{"formula": "MgCu₂SnSSe₃", "sg": "Cm, no. 8", "xc": "r2SCAN+rVV10", "theoretical smallest direct gap [eV]": 0.312}
{"formula": "Ni2AuGa", "sg": "Cmmm", "xc": "HSE06", "lowest optical phonon at the zone centre (negative if imaginary) [cm⁻¹]": 42.45}
{"formula": "ordered Mg₂In₀.₅Ga₀.₅AsN₄", "sg": "Pm, no. 6", "case": "on the lattice of Mg4InGaSb2N8", "xc": "DD-RSH-CAM", "theoretical smallest direct gap [eV]": 3.283}
{"formula": "NaCa2SbO", "sg": "P4/mmm", "xc": "LDA", "shear modulus (Hill average) [GPa]": 50.04, "Young's modulus (Hill average) [GPa]": 118.8, "elastic constant C11 [GPa]": 131.5, "elastic constant C12 [GPa]": 38.29, "elastic constant C13 [GPa]": 27.13}
{"formula": "Y2TeSe", "sg": "R3m", "case": "-1.5% uniaxial strain along [11-20]", "xc": "LDA", "remark": "doubtful", "mean Fermi velocity [10⁵ m/s]": 2.915}
{"formula": "Zr-Cu-Ag compound Zr₆CuAg", "sg": "Pm3̄, no. 200", "xc": "r²SCAN", "volume [Å³/atom]": 20.7}
{"formula": "barium scandium copper telluride BaScCuTe₃", "sg": "P2₁/m, no. 11", "xc": "GGA-PBEsol", "volume [Å³/atom]": 29.3}
{"formula": "SrHfIrAl", "sg": "F-43m", "xc": "SCAN", "theoretical smallest direct gap [eV]": 1.376}
{"formula": "NiPt5Fe2", "sg": "I4/mmm", "case": "-2.4% biaxial strain in the (001) plane", "xc": "MACE-MPA-0 (machine-learned potential)", "volume [Å³/atom]": 14.1}
{"formula": "V-Ag-Ga compound V₂AgGa", "sg": "P4/mmm, no. 123", "xc": "MACE-MPA-0 (machine-learned potential)", "volume [Å³/atom]": 14.8}
{"formula": "scandium selenide Sc₂Se₃", "sg": "Immm, no. 71", "xc": "SCAN+rVV10", "volume [Å³/atom]": 24.3}
{"formula": "Be-Os-Pb compound BeOsPb", "sg": "I4mm, no. 107", "xc": "N12", "elastic constant C44 [GPa]": 75.74, "Poisson's ratio (Hill average)": 0.244, "longitudinal speed of sound in a polycrystal [km/s]": 4.217, "transverse speed of sound in a polycrystal [km/s]": 2.455, "elastic Debye temperature [K]": 324.8}